Au₃TaSeS₃ (R3m) by rSCAN (remark: doubtful: it includes the strain energy of another functional's geometry) -> enthalpy of mixing ΔH_mix from the P4̄3m end members Au₃TaSe₄ and Au₃TaS₄ -3.508 meV atom⁻¹
Au₃TaSe₂S₂ (Cmm2) by LDA (remark: doubtful: it includes the strain energy of another functional's geometry) -> enthalpy of mixing ΔH_mix from the P4̄3m end members Au₃TaSe₄ and Au₃TaS₄ -5.330 meV atom⁻¹